Simulation summary

crystal	space group	method	formation energy [eV atom⁻¹]
Cd3S2Se	Imm2	PET-OMat-S (machine-learned potential)	-0.64
Ni3Zn3FeGe	P4mm	DFT-PBEsol	-0.10
Cd4Pt	P4/nbm	MACE-MPA-0 (machine-learned potential)	-0.12
Cu3AsSe2S2	Cmm2	DFT-PBE	-0.01